Compound; Symmetry; Case; Functional; Ionization potential [eV]
BeAg2SnS4; I-42m; (100) surface, 7.9 Å film; PBEsol; 5.29